{"compound": "InGaAlAs₃", "space_group": "Pmm2, no. 25", "system": "neutral antisite Ga on the In sublattice (Ga_In) (site 2 of 2), 24-atom cell, chemical potentials of the pure elements", "method": "r²SCAN", "remark": "doubtful: it includes the strain energy of another functional's geometry", "energy of formation [eV]": -0.17}
{"compound": "SiO2", "space_group": "I4/mcm", "system": "neutral O vacancy, 24-atom cell, Si-rich", "method": "PBE", "remark": "doubtful: it includes the strain energy of another functional's geometry", "energy of formation [eV]": 1.72}
{"compound": "ordered HfS₁.₅Se₀.₅", "space_group": "P3m1, no. 156", "system": "neutral antisite S on the Se sublattice (S_Se), 24-atom cell, chemical potentials of the pure elements", "method": "PBE", "remark": "doubtful: it includes the strain energy of another functional's geometry", "energy of formation [eV]": -0.36}
{"compound": "NbZr₃O₈", "space_group": "Pmm2, no. 25", "system": "neutral vacancy on the O sublattice (V_O) (site 2 of 6), 24-atom cell, chemical potentials of the pure elements", "method": "PBE", "energy of formation [eV]": 5.64}
{"compound": "HfSeTe", "space_group": "P3m1, no. 156", "system": "neutral vacancy on the Se sublattice (V_Se) (site 3 of 3), 36-atom cell, chemical potentials of the pure elements", "method": "LDA", "remark": "doubtful: it includes the strain energy of another functional's geometry", "energy of formation [eV]": 4.32}
{"compound": "Ge2STe", "space_group": "Pm", "system": "neutral Ge-on-Te antisite, 32-atom cell, from the pure elements", "method": "PBEsol", "remark": "doubtful", "energy of formation [eV]": 1.01}
{"compound": "Cd₇S₅Te₂", "space_group": "R3m, no. 160", "system": "neutral vacancy on the Cd sublattice (V_Cd) (site 2 of 7), 42-atom cell, chemical potentials of the pure elements", "method": "r2SCAN+rVV10", "remark": "doubtful: it includes the strain energy of another functional's geometry", "energy of formation [eV]": 2.99}
{"compound": "Cu₃Al", "space_group": "P4/mmm, no. 123", "system": "neutral antisite Al on the Cu sublattice (Al_Cu) (site 2 of 2), Al-rich case, periodic cell with 32 atoms", "method": "PBE", "energy of formation [eV]": -0.23}
{"compound": "ordered InAs₀.₆Sb₀.₄", "space_group": "Cm, no. 8", "system": "neutral vacancy on the As sublattice (V_As) (site 3 of 3), 30-atom cell, chemical potentials of the pure elements", "method": "PBE", "remark": "doubtful: it includes the strain energy of another functional's geometry", "energy of formation [eV]": 1.47}
{"compound": "Ti₂NbTa₂C₅", "space_group": "Cm, no. 8", "system": "neutral antisite Nb on the Ti sublattice (Nb_Ti) (site 1 of 2), 30-atom cell, chemical potentials of the pure elements", "method": "r²SCAN", "remark": "doubtful: it includes the strain energy of another functional's geometry", "energy of formation [eV]": 0.88}
{"compound": "MgZn3O4", "space_group": "P3m1", "system": "neutral O vacancy (site 2 of 4), 32-atom cell, from the pure elements", "method": "PBE+D3", "energy of formation [eV]": 4.67}
{"compound": "ordered Mg₀.₅Cd₀.₅Te", "space_group": "R3m, no. 160", "system": "neutral antisite Mg on the Cd sublattice (Mg_Cd), 28-atom cell, chemical potentials of the pure elements", "method": "PET-OMat-S (machine-learned potential)", "energy of formation [eV]": -0.84}
{"compound": "LuAl₃O₆", "space_group": "R3, no. 146", "system": "neutral vacancy on the Al sublattice (V_Al) (site 2 of 3), 40-atom cell, chemical potentials of the pure elements", "method": "r²SCAN", "energy of formation [eV]": 12.34}
{"compound": "WTiO4", "space_group": "P-421m", "system": "neutral Ti-on-W antisite, 24-atom cell, from the pure elements", "method": "PET-OMAD-S (machine-learned potential)", "energy of formation [eV]": -3.59}
{"compound": "WCu", "space_group": "P4/mmm, no. 123", "system": "neutral vacancy on the W sublattice (V_W), -3% biaxial (001) strain, 32-atom supercell, W-rich conditions", "method": "optB88-vdW", "remark": "doubtful: it includes the strain energy of another functional's geometry", "energy of formation [eV]": 0.54}
{"compound": "Ti4Nb3Al9", "space_group": "P4/mmm", "system": "neutral Al vacancy (next to 8 Al and 4 Ti), 32-atom cell, from the pure elements", "method": "MS2", "remark": "doubtful: it includes the strain energy of another functional's geometry", "energy of formation [eV]": 1.36}
{"compound": "BN", "space_group": "P-6m2, no. 187", "system": "neutral vacancy on the N sublattice (V_N) (site 2 of 2), B-rich case, periodic cell with 36 atoms", "method": "rev-vdW-DF2", "energy of formation [eV]": 5.32}
{"compound": "Rb₃As₅O₉", "space_group": "P31m, no. 157", "system": "neutral vacancy on the Rb sublattice (V_Rb), 34-atom cell, chemical potentials of the pure elements", "method": "SevenNet-0 (machine-learned potential)", "energy of formation [eV]": 2.99}
{"compound": "SrAlGeH", "space_group": "P3m1, no. 156", "system": "neutral vacancy on the Sr sublattice (V_Sr), 36-atom cell, chemical potentials of the pure elements", "method": "r2SCAN+D3(BJ)", "remark": "doubtful: it includes the strain energy of another functional's geometry", "energy of formation [eV]": 4.98}
{"compound": "Ge₇SeTe₆", "space_group": "R3, no. 146", "system": "neutral antisite Se on the Te sublattice (Se_Te) (site 1 of 2), 28-atom cell, chemical potentials of the pure elements", "method": "PBEsol", "energy of formation [eV]": -0.27}
{"compound": "ordered Sc₀.₇₅Al₀.₁₂₅In₀.₁₂₅N", "space_group": "P2/m, no. 10", "system": "neutral H in an interstitial position (Hᵢ), 32-atom cell, chemical potentials of the pure elements", "method": "PBE", "energy of formation [eV]": 1.00}
{"compound": "GeSi₁₁", "space_group": "Pmm2, no. 25", "system": "neutral H in an interstitial position (Hᵢ), Si-rich case, periodic cell with 24 atoms", "method": "LDA", "remark": "doubtful: it includes the strain energy of another functional's geometry", "energy of formation [eV]": 0.97}
{"compound": "C14 CaMg₂", "system": "neutral vacancy on the Mg sublattice (V_Mg) (6-fold site), Mg-rich case, periodic cell with 36 atoms", "method": "PET-OMat-S (machine-learned potential)", "energy of formation [eV]": 0.82}
{"compound": "TaWS₃Te", "space_group": "P3m1, no. 156", "system": "neutral vacancy on the W sublattice (V_W), 24-atom cell, chemical potentials of the pure elements", "method": "PET-OMat-S (machine-learned potential)", "remark": "doubtful: it includes the strain energy of another functional's geometry", "energy of formation [eV]": 2.99}